Calculated properties

formula & symmetry & system & theory & remark & result \\
\hline
BaTeS$_{3}$(001) & Pnma, orthorhombic & 11.0 Å thick film & HSE06 hybrid DFT & - & computed E$_{g}$ 2.83 eV \\
ThCuPO(100) & P4/nmm, tetragonal & 5.8 Å thick film & r2SCAN meta-GGA & - & mean density of states in a window of roughly ±0.2 eV centred on E$_{F}$ 0.203 states/eV per atom \\
tetragonal barium peroxide(100) & I4/mmm, tetragonal & 3.8 Å thick film & HSE06 hybrid DFT & - & computed lowest direct bandgap 3.951 eV \\
Ba4SnP & P4/mmm & (101) surface, 18.2 Å film & HISS+SOC & - & computed E$_{g}$ 0.00 eV \\
Ruddlesden-Popper Ba$_{2}$ZrO$_{4}$ & - & Ca substituting for Ba (CaBa), 1-in-10 replacement & SOGGA & doubtful: it includes the strain energy of another functional's geometry & ΔE$_{sub}$ 0.49 eV \\
Ga$_{3}$As$_{2}$Sb & P2$_{1}$, monoclinic & Si substituting for Ga (SiGa) (site 1 of 3), 1-in-12 replacement & DFT (PBEsol) & - & a 4.163 Å; lattice constant b 6.691 Å; cell length c 10.78 Å; avg. dopant–NN distance (4 neighbors) 2.429 Å; volumetric strain based on volume per atom -0.051 % \\
Ca5Pd4Ag & P4/mmm & (110) surface, 9.9 Å film & HSE12s & - & computed E$_{g}$ 0.00 eV \\
Na$_{5}$AuBr$_{3}$Cl & Cm, monoclinic & - & HSE06 hybrid DFT & - & density 3.713 g/cm^3; average nearest-neighbor distance 2.921 Å; a 13.98 Å; lattice constant b 4.169 Å; cell length c 10.37 Å; interaxial angle β in the conventional cell 119.7 deg \\
intermetallic Au$_{3}$Cu$_{7}$Ga$_{4}$ & P$\bar{1}$, triclinic & neutral Cu vacancy defect (VCu) (next to 1 Au, 6 Cu and 4 Ga), 28-atom supercell, referenced to the pure elements & DFT (PBEsol) & - & formation energy E$_{f}$ 0.29 eV \\
In$_{2}$AlNAs$_{2}$(100) & I$\bar{4}$m2, tetragonal & 5.9 Å thick film & DFT-LDA & doubtful: it includes the strain energy of another functional's geometry & γ$_{surf}$ 0.89 J m-2 \\
intermetallic MnPt$_{2}$Al & - & film with its surfaces parallel to the (110) planes, around 12 Å in thickness & HSE06 hybrid DFT & not the ground state & work function φ 4.67 eV \\
intermetallic Sc$_{2}$Ag$_{3}$Ga$_{2}$ & C2/m, monoclinic & - & DFT (PBEsol) & - & mean density of states in a window of roughly ±0.4 eV centred on E$_{F}$ 0.548 states/eV per atom \\
MnFe4 & I4/mmm & (001) surface, 7.0 Å film & PBEsol+SOC & - & work function φ 4.04 eV \\
BeCd$_{3}$Te$_{2}$Se$_{2}$ & Cmm2, orthorhombic & - & r2SCAN meta-GGA & - & average volume per atom 28.5 Å³/atom \\
HgP2 & Pna21 & - & DFT (PBEsol) & - & B$_{0}$ 66 GPa \\
barium magnesium antimonide (BaMg$_{2}$Sb$_{2}$) & C2/c, monoclinic & Te substituting for Sb (TeSb), 1-in-16 replacement & DFT (PBEsol) & - & a 11.40 Å; lattice constant b 8.426 Å; cell length c 8.017 Å; avg. dopant–NN distance (4 neighbors) 2.909 Å; volumetric strain based on volume per atom -0.002 % \\
Fe2Pt3Ni & P4/mmm & - & vdW-DF-C09 & - & magnetic moment per atom 1.22 μB/atom \\
Sr4Cu2Al3 & C2/m & - & r2SCAN meta-GGA & - & B$_{0}$ 30 GPa \\
intermetallic Co$_{4}$NiCu$_{3}$ & R$\bar{3}$m, rhombohedral & neutral antisite Cu on the Co sublattice (CuCo) (next to 6 Co, 4 Cu and 2 Ni), 32-atom supercell, referenced to the pure elements & PET-OMat-S (machine-learned potential) & - & formation energy E$_{f}$ 0.04 eV \\
intermetallic TiAu$_{2}$ & I4/mmm, tetragonal & W substituting for Au (WAu), 1-in-18 replacement & optPBE-vdW & - & mean density of states in a window of roughly ±0.4 eV centred on E$_{F}$ 0.645 states/eV per atom; spin polarization P close to the Fermi level 5.38 %; total magnetization of the cell 0.853 μB; highest spin moment of any atom 0.307 μB \\
Li2ZnSiS2Te2 & C2 & - & HSE06 hybrid DFT & - & directionally averaged hole effective mass (harmonic mean) 1.251 m₀ \\
potassium lithium thallium antimonide (KLiTlSb) & R3m, rhombohedral & (11$\bar{2}$0) surface plane, 4.7 Å thick film & HSE12 & - & computed lowest direct bandgap 1.498 eV \\
TaWN & P4/nmm & Nb substituting for Ta, 1 in 8 & DFT (PBEsol) & - & ΔE$_{sub}$ -0.09 eV \\
lutetium scandium germanide (Lu$_{3}$ScGe$_{4}$) & Cm, monoclinic & - & SOGGA & - & average volume per atom 19.9 Å³/atom \\